Computed values

r2SCAN+rVV10 predicts that monoclinic C$_{4}$S$_{2}$F$_{12}$ (P2$_{1}$/c, #14) has a hole polaron level depth (ε$_{pol}$ − E$_{VBM}$) of 3.45 eV and a self-trapping energy E$_{ST}$ of a hole of 1.086 eV.
r2SCAN+rVV10 gives Ruddlesden–Popper Ba$_{3}$Sn$_{2}$O$_{7}$ a volume per atom of 15.3 Å3/atom.
r2SCAN gives hexagonal Lu$_{2}$CoAl$_{3}$ (P6$_{3}$/mmc, #194) a volume per atom of 17.7 Å3/atom.
r2SCAN+rVV10 gives tetragonal AcBiTe (I4/mmm, #139) a ΔH$_{f}$ of -1.45 eV per atom.
r2SCAN gives ε-Fe$_{3}$Ge an average surface energy γ$_{avg}$ of the Wulff particle of 1.62 J/m2, a surface area fraction of the dominant form on the equilibrium crystal shape of 45 %, a flatness of the Wulff construction of 1, an elongation of the Wulff shape of 1.17, a degree of sphericity of the equilibrium crystal habit of 0.93 and a formation energy E$_{f}$ of 5 nm NPs of 0.121 eV per atom.
r2SCAN gives an interstitial sodium atom in cubic gadolinium aluminum garnet (Ia$\bar{3}$d, #230) an insertion voltage for a single Na atom of -4.47 V, a volume change on inserting one Na atom of 17.5 Å^3 and a change in total magnetization of the cell upon insertion of one Na atom of 1 μ_B.
r2SCAN+rVV10 gives orthorhombic Ca$_{6}$Pb$_{5}$ (Immm, #71) an elongation of the Wulff shape of 1.03, a flatness of the Wulff construction of 1.029, a surface area fraction of the dominant form on the equilibrium crystal shape of 35 %, an average surface energy γ$_{avg}$ of the Wulff particle of 0.67 J/m2, a formation energy E$_{f}$ of 5 nm NPs of -0.463 eV per atom and a degree of sphericity of the equilibrium crystal habit of 0.95.
r2SCAN predicts that the (110) surface of TiSnO4 (P-421m) has a specific surface energy of 0.86 J/m2.
r2SCAN gives Nb8Rh23Pt (P4/mmm) a ΔH$_{f}$ of -0.59 eV per atom.
r2SCAN+rVV10 predicts that M-gadolinium niobate has a volume per atom of 12.6 Å3/atom.
r2SCAN gives orthorhombic Gd$_{4}$C$_{2}$I$_{5}$ (Immm, #71) (remark: the magnetic order is undecided) a net spin moment of 0.00 μB/atom.
r2SCAN+D4 predicts that CdI2-type zirconium diselenide has a ΔH$_{f}$ of -1.58 eV per atom.
r2SCAN predicts that tetragonal TiNbIr$_{2}$ (P4/mmm, #123) has a ΔH$_{f}$ of -0.70 eV per atom.
r2SCAN+rVV10 gives rhombohedral CsHoTe$_{2}$ (R$\bar{3}$m, #166) (NM calculation) a volumetric mass density of 5.99 g/cc.
r2SCAN gives monoclinic indium antimonate (P2/c, #13) a modulus of rigidity of 79 GPa and a Young's modulus (Y) of 207 GPa.
r2SCAN+rVV10 gives tetragonal Ag$_{3}$SbSe$_{4}$ (I$\bar{4}$2m, #121) a ΔH$_{f}$ of -0.12 eV per atom.
r2SCAN predicts that Hf6RuSb2 (P-62m) has a bulk modulus B$_{0}$ of 133 GPa.
r2SCAN gives rhombohedral LiNi$_{3}$Ga$_{4}$ (R$\bar{3}$m, #166) a net spin moment of 0.00 μB/atom.
r2SCAN gives tetragonal Fe$_{5}$Si$_{2}$B (I4/mcm, #140) an elongation of the Wulff shape of 1, a flatness of the Wulff construction of 1.2, an average surface energy γ$_{avg}$ of the Wulff particle of 2.035 J/m2, a formation energy E$_{f}$ of 5 nm NPs of -0.056 eV per atom and a degree of sphericity of the equilibrium crystal habit of 0.96.
r2SCAN predicts that monoclinic ZrTa$_{3}$N$_{6}$ (P2$_{1}$/m, #11) has a bulk modulus B$_{0}$ of 295 GPa.
r2SCAN predicts that hexagonal Ti$_{6}$GaSi (P$\bar{6}$m2, #187) has a modulus of rigidity of 39 GPa and a Young's modulus (Y) of 106 GPa.
r2SCAN predicts that orthorhombic TiAsTe (Immm, #71) has a modulus of rigidity of 69 GPa and a Young's modulus (Y) of 164 GPa.
r2SCAN+rVV10 gives trigonal BaZrTeO$_{6}$ (P$\bar{3}$1c, #163) a volumetric mass density of 5.22 g/cc, an energy above the convex hull of competing phases of 21 meV/atom and a cohesive energy E$_{c}$ of 5.67 eV per atom.
r2SCAN gives tetragonal Dy$_{4}$Cd (I4/mmm, #139) a modulus of rigidity of 27 GPa and a Young's modulus (Y) of 68 GPa.
GW (G0W0@r2SCAN) gives monoclinic Al$_{7}$BN$_{8}$ (Cm, #8) (start: r²SCAN) a calculated band-gap energy of 5.83 eV.
r2SCAN predicts that orthorhombic Hf$_{2}$VFeAl$_{2}$ (Amm2, #38) has a net spin moment of 0.27 μB/atom.
r2SCAN gives Ta2MoC3 (Immm) a volumetric mass density of 12.56 g/cc, an energy above the convex hull of competing phases of 100 meV/atom, a cohesive energy E$_{c}$ of 7.81 eV per atom and a DOS at E$_{F}$ of 0.37 per eV per atom.
r2SCAN predicts that the (001) surface plane of tetragonal RbAl$_{2}$Ge$_{2}$ (I4/mmm, #139) has a specific surface energy of 0.30 J/m2.
r2SCAN predicts that the (01$\bar{1}$5) surface plane of rhombohedral TiV$_{2}$C$_{2}$ (R$\bar{3}$m, #166) has a work function of 4.43 eV.
r2SCAN gives monoclinic La$_{6}$Rh$_{3}$Au (P2$_{1}$/m, #11) a modulus of rigidity of 13 GPa and a Young's modulus (Y) of 36 GPa.
r2SCAN+rVV10 predicts that monoclinic Sr$_{3}$B$_{2}$S$_{6}$ (C2/c, #15) has a volumetric mass density of 3.13 g/cc, an energy above the convex hull of competing phases of -11 meV/atom and a cohesive energy E$_{c}$ of 4.96 eV per atom.
r2SCAN+rVV10 predicts that the (10$\bar{1}$1) surface plane of rhombohedral PtBrCl (R$\bar{3}$m, #166) has a valence band maximum below the vacuum level of 6.18 eV.